Within DFT-PBEsol, perovskite SrZrO3 with 1 substitutional W_Zr and 1 V_Sr in 8 formula units (lowest arrangement found, stress-free, space group P1, pseudocubic axes a ≤ b ≤ c) (remark: not checked against measurements; includes local shifts around the defects) is found to have an average polar displacement of Zr along a of 0.016 Å, a mean Zr polar displacement ⟨u_b⟩ of 0.014 Å and a mean Zr polar displacement ⟨u_c⟩ of 0.041 Å. gaseous MoHCl(CO)3 was studied in ωB97X-D3(BJ), where its permanent electric dipole moment (μ) equals 1.35 D. Within optB88-vdW//rev-vdW-DF2, the reaction Al(EtCp)* → Al* + (EtCp)* on Al/Ru-terminated RuAl(110) (remark: the same calculation in rev-vdW-DF2 missed its lab check; the barrier may be too low, as DFT didn't follow the whole path; DFT didn't follow the whole path) is found to have a transition-state energy relative to the adsorbed reactant of 0.58 eV and an energy of the activated complex relative to the reactant in the gas phase of -2.62 eV. An O atom (bonded to 1 In, 1 Ga and 1 Zn; 3.08 Å from the defect) at an O vacancy (charge +2; the missing O was bonded to 2 In, 1 Ga and 1 Zn; nearest metals In at 2.1 Å, Ga at 2.4 Å, In at 2.7 Å, Zn at 2.7 Å and In at 3.5 Å) in amorphous In-Ga-Zn oxide (In:Ga:Zn = 2:1:1) was studied in HSE06 on r2SCAN geometries (remark: such values missed their lab check; a learned potential made the glass), where its electric quadrupole coupling constant C_Q of the O-17 nucleus equals 5.24 MHz. Within r2SCAN molecular dynamics, one impact of a neutral 15 eV Ar atom on monolayer graphene in vacuum (incident along the normal, aimed at a point 0.1 Å from the middle of the widest gap between the top atoms, on a line that passes 1.32 Å from C at the top and 1.36 Å from C at the top, slab at 0 K, depths below the host's highest atom, negative above it) (remark: one trajectory, not a mean) is found to have a potential energy gained by the system at time 1.3 fs of -0.02 eV, a potential energy gained by the system at time 9 fs of 0.41 eV, a potential energy gained by the system at time 16.9 fs of 3.35 eV, a potential energy gained by the system at time 27.4 fs of 9.72 eV, a potential energy gained by the system at time 32.5 fs of 8.98 eV and a potential energy gained by the system at time 63.7 fs of 6.88 eV. Within PBEsol on rescaled r2SCAN geometries, a freestanding 1.66 nm (101) film of iridium monosilicide (Pnma, No. 62) (24 atomic layers, both faces Ir-terminated and cut 0.21 Å above the next Si layer) (remark: this method missed its lab check on elements' work functions) is found to have a workfunction ϕ of 4.74 eV. Within r2SCAN-D4//ωB97X-D3(BJ), the gas-phase ligand-exchange reaction Ti(CH3CH(CH3)O)4 + Al(CH3)3 → Ti(CH3CH(CH3)O)3(CH3) + Al(CH3CH(CH3)O)(CH3)2 (remark: not checked against measurements) is found to have a 298 K reaction enthalpy of 14.5 kJ mol⁻¹. Within DFT (r2SCAN), Ca on Y's site next to a vacancy of O in cubic Y2O3 (Ia-3) (charge +1, on the Y site with 6 O at 2.28 Å) is found to have a Bader charge of one O atom 3.6 Å from the defect center of -1.48 e, a Bader charge of one O atom 3.7 Å from the defect center of -1.47 e, a Bader charge of one O atom 3.8 Å from the defect center of -1.47 e, an average net Bader charge of 2 yttrium atoms at a distance of 4.4 Å from the defect centre of 2.20 e, a Bader charge of one O atom 4.4 Å from the defect center of -1.44 e and a Bader charge of one O atom 5.0 Å from the defect center of -1.45 e. Within ωB97M-V//r2SCAN+rVV10, the reaction PH2C(CH3)3(g) → PHC(CH3)3* + H* (dissociative adsorption; PHC(CH3)3 goes to the As atom and H to the Ga atom) at two top atoms that face each other across a trough (bare Ga and bare As) on clean (110) face of GaAs (1.35 nm² cell) (remark: not checked against measurements) is found to have an adsorption energy before reaction (negative if bound) of -1.21 eV and a reaction energy relative to the separated reactants of -0.28 eV. Within DD-PBE0 on HSE06 geometries, the F_O–N_O complex in ferroelectric orthorhombic hafnium oxide (charge -1, spin 1/2, on the O site with 3 Hf at a mean 2.10 Å and the O site with 4 Hf at a mean 2.18 Å, about C1 symmetry, nucleus: Hf with 7 O at 2.06 to 2.20 Å, 3.3 Å from the atom with the most spin) (remark: this charge is never the stable one; the electron may be partly the host's own) is found to have a spin-up minus spin-down electron count in the atom's Voronoi cell of 0.073 electrons. Within HSE06 on r2SCAN+rVV10 geometries, ZrO2 with the antipolar Pbca structure (clamped to the polar phase's (101) plane at +2% biaxial strain, in its own lowest orientation) (remark: not checked against measurements) is found to have a total energy difference with respect to the Pca2_1 ferroelectric film of 3.0 meV per formula unit. a Ta monomer at a close-packed step on Ir(100) was studied in transition-state theory on RPBE with r2SCAN+rVV10's prefactor (remark: the same calculation in r2SCAN+rVV10 missed its lab check on barriers), where its per-path rate constant for adatom hopping on the terrace at 25 °C equals 1e-12 s⁻¹, its per-path rate constant for adatom hopping on the terrace at 100 °C equals 7.9e-08 s⁻¹, its per-path rate constant for adatom hopping on the terrace at 250 °C equals 0.030 s⁻¹ and its per-path rate constant for adatom hopping on the terrace at 400 °C equals 37 s⁻¹. The Al_Ge–Si_Ge complex in argutite (germanium dioxide) (charge 0, spin 1/2, about Cs symmetry, nucleus: O with 1 Si at 1.94 Å, 1 Al at 2.01 Å and 1 Ge at 2.02 Å, with the most spin) was studied in hybrid DFT (HSE06), where its ¹⁷O HFC principal value A_ii (lowest in magnitude) equals 64.6 MHz, its ¹⁷O A-tensor eigenvalue of intermediate magnitude equals 67.0 MHz, its largest-magnitude principal value of the ¹⁷O hyperfine tensor equals -302 MHz and its core-polarization contribution to the ¹⁷O isotropic hyperfine coupling constant equals 105 MHz. Within LC-ωPBE-D3(BJ)/SMD//B3LYP-D4, Si-O scission of Si(CH2OH)(OH)2-OSiH3 by H2O in pure water, modelling a low-k film or a silane-derived monolayer (3 further explicit waters, in pure water, associative path) (remark: this method missed its lab check; the change with temperature is unreliable) is found to have a log10(k_Eyring/s⁻¹) per bond at 80 °C in pure water of -0.7 and a log10(k_Eyring/s⁻¹) per bond at 160 °C in pure water of -0.1. Within RPBE, diffusion of the pair of substitutional Sn and a vacancy on Al sites along the (211) twin boundary in θ-CuAl2 (remark: not checked against measurements) is found to have a ΔE_seg (reference: same defect in bulk CuAl2, negative = segregation favored) of -0.67 eV. Within rev-vdW-DF2, an ordered monolayer of the sulfonic acid C6H6O3S (R-SO3H → RSO3* + H*, R = phenyl, H* on a surface anion) on bare TiO2(110) in the rutile structure (5.23 molecules per nm², 2 per cell) (remark: this kind of calculation missed its lab check; sensitive to the slab's thickness; such changes were mostly too negative; not every molecule is bonded to the surface; protons moved, so the layer isn't quite the equation's product) is found to have a change in work function after coating, taken as the vacuum-level step with band bending neglected of -0.47 eV. The reaction Br(g) → Br(surface) on Br/Mo(100) with 5.1 Br atoms nm⁻² adsorbed on the originally clean surface (0.79 nm² cell) was studied in RPBE//r2SCAN+rVV10 (remark: r2SCAN+rVV10 missed its lab check; r2SCAN+rVV10's magnetism here may be an artefact), where its average ΔE of reaction over the coverage range from zero to the present coverage equals -3.63 eV. Within binary-encounter-Bethe (BEB) theory on G0W0 levels//ωB97X-D3(BJ), gaseous MoHF (name: fluorohydridomolybdenum) (remark: not checked against measurements) is found to have a total electron ionization cross section at 70 eV of 7.57 Å², a total electron ionization cross section at 100 eV of 7.45 Å², a total electron ionization cross section at 200 eV of 6.12 Å², a total electron ionization cross section at 500 eV of 3.73 Å² and a total electron ionization cross section at 1000 eV of 2.30 Å². The Sn_Zn defect in zinc-blende ZnTe (in its lowest form at each charge) was studied in hybrid DFT (HSE06) (remark: not checked against measurements), where its V_rel (q = +1, E_F = VBM) equals 25.5 Å^3, its trace of the relaxation volume tensor for q = +1, E_F at the CBM equals 43.0 Å^3, its change in formation energy per unit tensile biaxial strain in the (001) plane for charge state +1 with the Fermi level at the valence band maximum equals -70 meV/% and its dE^f/dε under [110] uniaxial tension, charge state +1, E_F = E_V equals -34 meV/%. Within rev-vdW-DF2, the elementary step SiH(CH3)3* + * → SiH(CH3)2* + CH3* on Cu(111) (remark: not checked against measurements) is found to have a reaction energy E_rxn, non-interacting separate adsorbates of 0.53 eV. gaseous Se(NMe2)(OH) (name: (dimethylamido)(hydroxo)selenium) was studied in binary-encounter-Bethe (BEB) theory on G0W0 levels//ωB97X-D3(BJ) (remark: not checked against measurements), where its incident electron energy at maximum ionization cross section equals 74 eV. Within binary-encounter-Bethe (BEB) theory on G0W0 levels//ωB97X-D3(BJ), gaseous GaOCl (name: chlorooxogallium) (remark: this method missed its lab check) is found to have a total electron ionization (EI) cross-section maximum of 7.88 Å². A freestanding 0.65 nm (11-20) film of molybdenum phosphide (P-6m2, No. 187) (4 atomic layers, with 5.6 Cl atoms/nm² adsorbed in an ordered layer on the top face) was studied in DFT (r2SCAN) (remark: magnetic here, unlike the bulk, perhaps spuriously; functionals differ widely on its moments), where its largest local magnetic moment on any atom equals 1.19 μB, its algebraically smallest magnetic moment on any atom (largest moment defined as positive) equals -0.39 μB and its sum of local magnetic moments per 9-atom cell equals 0.89 μB. Within harmonic transition-state theory on rev-vdW-DF2, cleavage of Si3H8* into SiH3SiH2SiH2* and H* on NiSi(111) with Ni/Si termination and 1.9 preadsorbed Cp per nm² (1.54 nm² cell) (remark: this method missed its lab check on clean surfaces' barriers; getting through the layer probably has a higher barrier) is found to have a log10 k_fwd (s⁻¹) at 200 °C of 10.8, a log10 k_fwd (s⁻¹) at 300 °C of 11.0, a log10 k_fwd (s⁻¹) at 400 °C of 11.1, a log10 of the reverse rate constant in s⁻¹ at 300 °C, per site at unit coverages of 0.7 and a log10 of the probability of reaction per impinging gas molecule at 300 °C, provided the layer does not block it of -0.9.